Computed values

Within r²SCAN, stannite Cu2ZnSiTe4 [I-42m] (+1.2% biaxial strain in the (100) plane) is found to have a strain energy of 1.771 meV per atom and an average in-plane stress (σxx + σyy)/2 (tensile > 0) of 0.879 GPa.
C7Ge5Ti2 [R3m, #160] (+2.4% (0001) biaxial strain) was studied in r2SCAN+D3(BJ)-ATM, where its strain energy equals 17.88 meV per atom and its average in-plane stress (σxx + σyy)/2 (tensile > 0) equals 9.343 GPa.
BaO4Pb3 [I4mm, #107] (ε = +1.5% along [100], all other strain components zero) was studied in r²SCAN, where its strain energy equals 1.679 meV per atom and its uniaxial stress (tension positive) equals 1.664 GPa.
Within optB88-vdW, HLiSe [Cc, #9] (-0.8% strain applied along the [001] axis) is found to have a strain energy of 0.098 meV per atom and a uniaxial stress (tension positive) of -0.202 GPa.